DFT results

- MoMgCl6 in R-3: TM magnetic moment per atom 0.25 Bohr magnetons per atom
- NiRhLu2 in P4/mmm: r2SCAN cell volume per atom 18.1 Å3/atom
- In5Sb3S3 in Pmm2: vdW-DF-cx (remark: doubtful: it includes the strain energy of another functional's geometry) E_f -0.22 eV atom⁻¹
- ordered Sr0.75Ca0.25O in Pm-3m: RS-DDH calculated E_g (direct) 5.638 eV
- ordered Sn0.5Ge0.4Si0.1 in Imm2, at 2 GPa: r²SCAN+SOC electronic density of states near the Fermi level (within about 0.2 eV) 0.044 states/eV per atom
- NiCoYB2 in I-4m2: RPA@r²SCAN E_f -0.47 eV atom⁻¹
- ordered Ti1.5Hf0.5In in P4/mmm: LDA electronic density of states near the Fermi level (within about 0.2 eV) 0.996 states/eV per atom
- ordered HgSe0.4Te0.6 in I-4m2: PET-OMAD-S (machine-learned potential) E_f -0.15 eV atom⁻¹